DFT results

compound	symmetry	method	remark	result
C10H8MnN6O4S2	P-1	r2SCAN+rVV10	-	highest phonon frequency 3235 cm-1; highest longitudinal phonon frequency at gamma 3233 cm-1; mean phonon frequency 924 cm-1; Debye temperature of the mean phonon frequency 1773 K; widest phonon gap 1081 cm-1; zero point energy 171.9 meV/atom
wurtz-stannite Li2CdSnS4	-	DFT (r2SCAN)	-	highest phonon frequency 418 cm-1; highest longitudinal phonon frequency at gamma 418 cm-1; mean phonon frequency 229 cm-1; Debye temperature of the mean phonon frequency 440 K; widest phonon gap 49 cm-1; zero point energy 42.7 meV/atom
BaZn(CO3)F2	P63/m	DFT (r2SCAN)	-	highest phonon frequency 1542 cm-1; highest longitudinal phonon frequency at gamma 1542 cm-1; mean phonon frequency 420 cm-1; Debye temperature of the mean phonon frequency 805 K; widest phonon gap 356 cm-1; zero point energy 78.1 meV/atom
Li3P7	P2_12_12_1	DFT (r2SCAN)	-	highest phonon frequency 485 cm-1; highest longitudinal phonon frequency at gamma 485 cm-1; mean phonon frequency 278 cm-1; Debye temperature of the mean phonon frequency 532 K; widest phonon gap 44 cm-1; zero point energy 51.6 meV/atom
Zn2NiV3O8	C2	r2SCAN+U	-	highest phonon frequency 717 cm-1; highest longitudinal phonon frequency at gamma 697 cm-1; mean phonon frequency 365 cm-1; Debye temperature of the mean phonon frequency 700 K; widest phonon gap 0 cm-1; zero point energy 67.9 meV/atom
CaCu2F11	I4/mcm	DFT (r2SCAN)	has imaginary modes; may be too low, without LO-TO splitting	highest phonon frequency 720 cm-1
Ba4LaMn3O12	R-3m	r2SCAN+U	may be too low, without LO-TO splitting	highest phonon frequency 743 cm-1
Pb2(SeO4)F2	C2/c	DFT (r2SCAN)	-	highest phonon frequency 900 cm-1; highest longitudinal phonon frequency at gamma 900 cm-1; mean phonon frequency 283 cm-1; Debye temperature of the mean phonon frequency 543 K; widest phonon gap 330 cm-1; zero point energy 52.6 meV/atom
In2TeSe	P-6m2	r2SCAN+rVV10	-	highest phonon frequency 215 cm-1; mean phonon frequency 118 cm-1; Debye temperature of the mean phonon frequency 226 K; widest phonon gap 16 cm-1; zero point energy 21.9 meV/atom; isochoric specific heat at 298 K 0.221 J/(g K)
SrCuCr2O8	P-1	DFT (r2SCAN)	-	highest phonon frequency 995 cm-1; highest longitudinal phonon frequency at gamma 995 cm-1; mean phonon frequency 391 cm-1; Debye temperature of the mean phonon frequency 751 K; widest phonon gap 358 cm-1; zero point energy 72.8 meV/atom
Sn(IO3)4	P-1	r2SCAN+rVV10	-	highest phonon frequency 882 cm-1; highest longitudinal phonon frequency at gamma 881 cm-1; mean phonon frequency 349 cm-1; Debye temperature of the mean phonon frequency 670 K; widest phonon gap 93 cm-1; zero point energy 64.9 meV/atom
ScRu2	P63/mmc	DFT (r2SCAN)	-	highest phonon frequency 303 cm-1; mean phonon frequency 164 cm-1; Debye temperature of the mean phonon frequency 315 K; widest phonon gap 13 cm-1; zero point energy 30.6 meV/atom; isochoric specific heat at 298 K 0.286 J/(g K)
TmBi2O4Br	P4/mmm	DFT (r2SCAN)	-	highest phonon frequency 594 cm-1; mean phonon frequency 254 cm-1; Debye temperature of the mean phonon frequency 488 K; widest phonon gap 0 cm-1; zero point energy 47.3 meV/atom; isochoric specific heat at 298 K 0.233 J/(g K)
Au3ScO6	P-1	DFT (r2SCAN)	-	highest phonon frequency 748 cm-1; highest longitudinal phonon frequency at gamma 744 cm-1; mean phonon frequency 357 cm-1; Debye temperature of the mean phonon frequency 684 K; widest phonon gap 148 cm-1; zero point energy 66.3 meV/atom
ScPSe2S2	P-1	r2SCAN+rVV10	-	highest phonon frequency 599 cm-1; highest longitudinal phonon frequency at gamma 599 cm-1; mean phonon frequency 229 cm-1; Debye temperature of the mean phonon frequency 438 K; widest phonon gap 77 cm-1; zero point energy 42.5 meV/atom
Ca2NiTiO6	R-3	r2SCAN+U	-	highest phonon frequency 799 cm-1; mean phonon frequency 357 cm-1; Debye temperature of the mean phonon frequency 685 K; widest phonon gap 77 cm-1; zero point energy 66.4 meV/atom; isochoric specific heat at 298 K 0.678 J/(g K)